Crystal	System	Functional	Mean bond length from B to the ligand's amine N [Å]	Mean bond length from B to hydroxide [Å]	Number of hydrogen bonds donated to the outer waters	Number of hydrogen bonds accepted from the outer waters
aqueous species B(C2H4NO2)(OH)3⁻	tetrahedral, singlet, ligand bound by 1 amine N; ligand, in any protonation state: glycinate	B3LYP-D4/C-PCM with 12 explicit outer waters	1.636	1.458	4	7